Calculated properties

- amorphous SiO2/predominantly crystalline HfO2 with an oxide layer of 75% lithium and 25% yttrium: r²SCAN with HSE06's opening (remark: a learned potential made the glass) theoretical slab gap 5.001 eV
- amorphous SiO2/predominantly crystalline HfO2 with an oxide layer of 50% magnesium and 50% rubidium: r²SCAN with HSE06's opening (remark: a learned potential made the glass) theoretical slab gap 4.480 eV